Computed values

rhombohedral Li₄BiSc₃S₈ in R3̄m
functional: HSE06
theoretical band gap: 2.3 eV

RbNTeO3F4 in P-1
functional: HSE06
theoretical band gap: 5.4 eV

Sc2Ni2Ga3 in C2/m
functional: r2SCAN
theoretical band gap: 0.0 eV

tetragonal NpCl₄F in I4/m
functional: HSE06
theoretical band gap: 2.8 eV